FrSbS₂ (C2/c) by r2SCAN+rVV10 → electron effective mass along the b axis 0.48 m_e, effective mass of electrons at an angle of 5° to the crystallographic a axis 0.59 m_e, effective electron mass at 5° to the ab-plane normal 5.8 m_e
Ba2HfZrN4 (P4mm) by r2SCAN meta-GGA → in-plane electron effective mass m*ab 0.22 m_e
K₄La₃BiO₈ (R3̄m) by r2SCAN meta-GGA → in-plane electron effective mass m*ab 2.9 m_e, electron m* (∥ c) 1.9 m_e
Na₃La₂TiS₆ (C2/m) by r2SCAN meta-GGA → effective mass of electrons at an angle of 15° to the crystallographic a axis 2.1 m_e, effective electron mass at 15° to the ab-plane normal 3.1 m_e, electron effective mass along the b axis 4.5 m_e
C8H8FNO2 (P21/c) by r2SCAN+rVV10 → electron effective mass along the b axis 1.3 m_e
MnSe₅ (P2/m) by r2SCAN+rVV10 → effective mass of electrons at an angle of 17° to the crystallographic a axis 0.41 m_e, electron effective mass along the b axis 0.43 m_e, effective electron mass at 17° to the ab-plane normal 2.5 m_e
Ge(NH₃)₂F₄ (P2₁/c) by r2SCAN+rVV10 → electron effective mass me* at 2° to [101] 0.47 m_e, electron effective mass perpendicular to that direction 0.60 m_e
PrAsTe (Pnma) by r2SCAN+rVV10 → electron effective mass along the b axis 0.19 m_e, conduction-band effective mass along a 0.20 m_e, electron m* (∥ c) 0.20 m_e
C18H17N3S2 (P21) by r2SCAN+rVV10 → effective mass of electrons at an angle of 3° to the crystallographic c axis 4.7 m_e, electron effective mass along the b axis 12 m_e
Cs₂InVI₆ (C2/m) by r2SCAN+U+rVV10 → effective mass of electrons at an angle of 3° to the crystallographic a axis 1.4 m_e, electron effective mass along the b axis 4.3 m_e, effective electron mass at 3° to the ab-plane normal 32 m_e
Na₃LaNp₂Se₆ (C2/m) by r2SCAN+rVV10 → electron effective mass along the b axis 0.38 m_e, conduction-band effective mass along a 0.39 m_e, out-of-plane (⊥ ab) electron effective mass m* 0.67 m_e
Li₂SnBr₄ (C2/m) by r2SCAN+rVV10 → electron effective mass along the b axis 0.24 m_e, effective mass of electrons at an angle of 5° to the crystallographic a axis 0.52 m_e, effective electron mass at 5° to the ab-plane normal 1.1 m_e
BaAu₂GeTe₂S₂ (C2) by r2SCAN+rVV10 → effective mass of electrons at an angle of 15° to the crystallographic c axis 0.49 m_e, electron effective mass along the b axis 0.60 m_e, me* (15° from a*) 1.3 m_e
SnV2(P2O7)2 (P1) by r2SCAN+U → electron effective mass me* at 9° to [011̄] 6.6 m_e, me* (13° from a*) 38 m_e
Mn(PF₆)₂ (P1̄) by r2SCAN+U+rVV10 → conduction-band effective mass along a 8.0 m_e
SrZnV₂O₇ (P2₁/c) by r2SCAN meta-GGA → electron effective mass me* at 20° to [101] 2.7 m_e, electron effective mass along the b axis 4.1 m_e, electron effective mass me* at 15° to [101̄] 7.7 m_e
KCu₂VCl₈ (P1̄) by r2SCAN+rVV10 → conduction-band effective mass along a 2.2 m_e
Ag₂InAsS₄ (P1) by r2SCAN meta-GGA → effective electron mass at 12° to the ab-plane normal 0.64 m_e, electron effective mass me* at 12° to [110] 0.92 m_e, effective mass of electrons at an angle of 26° to the crystallographic a axis 1.0 m_e
CsNpSn₂Br₈ (P1̄) by r2SCAN+rVV10 → electron effective mass me* at 4° to [11̄0] 32 m_e
Ag2Sc2PuS6 (C2/m) by r2SCAN meta-GGA → effective mass of electrons at an angle of 16° to the crystallographic a axis 7.5 m_e, electron effective mass along the b axis 19 m_e, effective electron mass at 16° to the ab-plane normal 23 m_e
Cs₂Sn₂O₃ (Pnma) by r2SCAN+rVV10 → electron effective mass along the b axis 1.0 m_e, conduction-band effective mass along a 3.1 m_e, electron m* (∥ c) 3.2 m_e
C10H10ClNO3 (P-1) by r2SCAN+rVV10 → effective mass of electrons at an angle of 3° to the crystallographic a axis 2.6 m_e, electron effective mass me* at 3° to [011̄] 17 m_e
Na₃Y₃HfS₈ (R3̄m) by r2SCAN meta-GGA → in-plane electron effective mass m*ab 0.52 m_e, electron m* (∥ c) 1.9 m_e
lead(IV) sulfide (I4/mcm) by r2SCAN meta-GGA → in-plane electron effective mass m*ab 0.19 m_e, electron m* (∥ c) 0.21 m_e
Ba2V5O8(PO4)4 (Cm) by r2SCAN+U → electron m* (∥ c) 1.3 m_e
KAg₂Br₃ (Pmmn) by r2SCAN+rVV10 → electron effective mass along the b axis 0.30 m_e, electron m* (∥ c) 0.32 m_e, conduction-band effective mass along a 0.35 m_e
C₄H₄BrN₂O₃Rb (P2₁/c) by r2SCAN+rVV10 → electron effective mass along the b axis 3.2 m_e, effective mass of electrons at an angle of 5° to the crystallographic c axis 20 m_e
KInZrCl₆ (P3̄1c) by r2SCAN+rVV10 → in-plane electron effective mass m*ab 2.2 m_e, electron m* (∥ c) 1.4 m_e
gold triiodide (P1̄) by r2SCAN+rVV10 → electron effective mass me* at 12° to [101] 0.27 m_e, electron effective mass me* at 4° to [11̄0] 0.45 m_e
Sr₂CaOsO₆ (P2₁/c) by r2SCAN meta-GGA → effective mass of electrons at an angle of 4° to the crystallographic c axis 3.6 m_e, electron effective mass along the b axis 5.1 m_e, me* (4° from a*) 17 m_e
Sr4FeRh2O9 (P321) by r2SCAN+U → electron m* (∥ c) 0.70 m_e
LiN3·H2O (P63/mcm) by r2SCAN meta-GGA → in-plane electron effective mass m*ab 1.1 m_e, electron m* (∥ c) 1.3 m_e